formula  system  theory  remark  result
defect complex of an oxygen vacancy and an added hydrogen atom near the a-La2O3/a-SiO2 heterointerface  distance from interface 1 into the amorphous La2O3: 3.1 Å  DFT (r2SCAN)  one site in one model; the glass itself may hold the carrier; the same calculation in HSE06 missed its lab check  thermodynamic transition level ε(+1/0) relative to the valence band maximum of amorphous La2O3 3.36 eV
near-interfacial H_i defect in an a-La2O3/a-HfO2 stack  within amorphous La2O3, 6.3 Å off interface 2, attached to 1 O in charge state q = +1, to 4 La in charge state q = -1  TASK  one site in one model; its depth differs with its charge; the same calculation in HSE06 missed its lab check  thermodynamic transition level ε(+1/-1) relative to the valence band maximum of amorphous La2O3 2.44 eV